{"compound": "amorphous InGaZnO4 surface model (OH coverage = 6.9 nm⁻²)", "system": "band of the bend of OH bonded to Ga (the lower in wavenumber of 2 such; one mode per cell) at the reacting site before the step O-HfCl3* + H2O → O-HfCl2(OH)* + HCl (earlier: HfCl4 binds at O-H and loses Cl as HCl), A_cell = 1.2 nm²", "method": "PBEsol", "remark": "not checked against measurements; one small patch, and a learned potential made the glass; other bonds also changed, which the equation doesn't show", "out-of-plane IR intensity per cell [km/mol]": 14}
{"compound": "SiO2 on 4H-SiC(11-20)", "system": "Si atom (bonded to 2 O at 1.62 Å and 2 C at 1.78 to 1.91 Å; 2.6 Å from the defect's centre; 0.2 Å into the amorphous SiO2 from the interface) at Si on C's site (charge 0; 2.0 Å into the 4H-SiC from the interface) in a stack", "method": "PBEsol ΔSCF on HSE06 geometries", "remark": "atoms' shifts narrowly missed their lab check; one small model of the interface; the frozen core made Si's shifts 12% too large in test molecules; includes this model's interface dipole", "Si 2p BE shift (reference: mean peak position inside defect-free 4H-SiC) [eV]": 0.64, "Si 2p binding energy shift due to initial-state effects, relative to the line averaged over the 4H-SiC interior before the defect is introduced [eV]": 0.13, "Si 2p CLS, final-state part (ref. mean line inside defect-free 4H-SiC) [eV]": 0.51}
{"compound": "amorphous In-Ga-Zn oxide (In:Ga:Zn = 5:1:6)", "system": "Zn atom (bonded to 4 O; 3.48 Å from the defect) at an O vacancy holding two H (charge 0; as one H on metal and a hydroxyl; the missing O was bonded to 2 In and 1 Ga; nearest metals Ga at 1.9 Å, In at 2.3 Å, In at 2.5 Å, Zn at 3.2 Å and Zn at 3.8 Å)", "method": "r2SCAN", "remark": "not checked against measurements; a learned potential made the glass; it may ionize in a larger cell; with the core hole its sign may differ", "Zn 1s binding energy shift in the initial-state approximation, relative to the Zn mean in the pristine film [eV]": -0.10, "Zn 1s binding energy shift in the initial-state approximation, relative to the same atom without the defect [eV]": 0.11}
{"compound": "amorphous GaZnO_x (Ga/Zn = 1/1)", "system": "Zn atom (bonded to 4 O at 1.88 to 2.10 Å), quenched sample no. 8, free of defects", "method": "HSE06 on r²SCAN geometries", "remark": "such values missed their lab check; a learned potential made the glass", "nuclear quadrupole coupling constant C_Q of ⁶⁷Zn [MHz]": -28.4}
{"compound": "silicon carbide", "space_group": "F-43m", "system": "interstitial H at the full screw dislocation core, Burgers vector 1/2⟨110⟩, line along ⟨110⟩, core structure: glide set, reconstructed with a double period, one defect per 12.3 Å of line", "method": "r2SCAN", "shortest bond length of H at the dislocation core in the +1 charge state [Å]": 1.66, "q_Löwdin(H) at the dislocation core, defect charge q = +1 [e]": -0.16, "core-centre distance of the minimum-energy site, charge +1 [Å]": 0.4, "percentage excess in Voronoi volume, in the pristine core, at its preferred site in charge state +1 [%]": 4.0}
{"compound": "amorphous InGaZnO_x (In/Ga/Zn molar ratio 1/1/2)", "system": "O atom (bonded to 2 In, 1 Ga and 1 Zn; 3.30 Å from the defect) at an O vacancy holding one H (charge +1; as H on metal; the missing O was bonded to 1 In and 2 Zn; nearest metals Zn at 1.9 Å, Zn at 1.9 Å, In at 2.8 Å, Ga at 3.2 Å and Ga at 3.4 Å)", "method": "HSE06 on r²SCAN geometries", "remark": "such values missed their lab check; a learned potential made the glass", "electric quadrupole coupling constant C_Q of the O-17 nucleus [MHz]": -2.44}
{"compound": "wurtzite Al0.67Sc0.33N with Zn on 2.08% of the cation sites and O on 2.08% of the anion sites", "system": "stress-free, one quasi-random Al31Sc16ZnN47O cell, uniform polarization reversal through the layered hexagonal structure", "method": "LDA", "remark": "not checked against measurements", "polarization switching barrier [meV per formula unit]": 47.2, "energy of the switched state referenced to the as-built state, dopants staying on the same sites [meV per formula unit]": 7.0}
{"compound": "otherwise uncovered (001) face of silicon in its 2×1 reconstruction", "system": "band of the antisymmetric Ge-Si stretch of SiH bonded to two Ge and Si (mixed with the motion of the slab's own bonds; one mode per cell) at the reacting site after the step SiH2* → SiH* + H* (bridging neighbouring atoms of two dimers in one row (Ge and Ge)), A_cell = 2.4 nm²", "method": "r²SCAN+rVV10", "remark": "the product may have lower forms", "d_avg of the bonds involved in the stretching mode [Å]": 2.394, "bond-parallel Cartesian force constant k∥ between the two bonded atoms [eV/Å²]": 6.7, "proportion of the band due to the named motion [%]": 57}
{"compound": "gaseous CoCl2(py)", "system": "name: dichloro(pyridine)cobalt", "method": "binary-encounter-Bethe (BEB) theory on G0W0 levels//ωB97X-D3(BJ)", "remark": "not checked against measurements", "peak electron-impact TICS [Å²]": 22.3, "position of the maximum in the electron ionisation cross-section [eV]": 80}
{"compound": "tetragonal BaTiO3", "space_group": "P4mm", "system": "interstitial K", "method": "r2SCAN", "remark": "the perfect host is probably unstable at 0 K", "potassium Bader net charge at a total defect charge of +1 [e]": 0.69}
{"compound": "amorphous Al2O3 sandwiched between Mo(110) electrodes with 6.2 additional O atoms/nm²", "system": "added C atom (bonded to 5 Mo at 1.97 to 2.18 Å; in the electrode's outer plane) at interstitial C (in the electrode's outer plane) in a stack", "method": "r2SCAN", "remark": "one small model of the interface; the stack has a lower, rebuilt form; includes a wider rearrangement of the stack", "ground-state net Bader charge on the carbon atom [e]": -1.47}
{"compound": "N2O* dissociating to NO* + N* on Rh(111) at 2.5 Me-amd/nm²", "system": "1.57 nm² cell, Me-amd: N,N'-dimethylacetamidinate", "method": "harmonic transition-state theory on r²SCAN+rVV10//rev-vdW-DF2", "remark": "the same calculation in rev-vdW-DF2 missed its lab check on clean surfaces' barriers; the slab's lower magnetic state isn't used", "log10 of the rate constant of the forward reaction in s⁻¹ at 200 °C": 10.5, "log10 of the rate constant of the forward reaction in s⁻¹ at 300 °C": 10.8, "log10 of the rate constant of the forward reaction in s⁻¹ at 400 °C": 11.0, "base-10 logarithm of the per-site reverse rate constant in s⁻¹ at 300 °C and unit coverages": -6.2, "base-10 logarithm of the reaction probability per incident gas molecule at 300 °C, if not blocked by the layer": 0.0}